GaAs (001) (clean, c(4x4) alpha phase), neutral P atom on As's site, 1.28 nm² cell by HSE06-D3(BJ)//r²SCAN+rVV10 (remark: r2SCAN+rVV10 missed its lab check) -> segregation energy from the eighth atomic layer to the sixth atomic layer (negative if favourable) 0.01 eV